Calculated properties

When a Si atom (bonded to 3 O at 1.60 to 1.61 Å and 1 Cl at 2.02 Å; bonded to the added Cl; 3.8 Å into the amorphous SiO2 from the interface) at an O dangling bond (backed by one Si) with Cl in place of the O (charge 0; 4.0 Å into the amorphous SiO2 from the interface) in a stack of (001)Si/SiO₂ structure is calculated with HSE06 hybrid DFT (remark: one small model of the interface), the ground-state intrinsic atomic orbital (IAO) charge on the silicon atom is 1.68 e.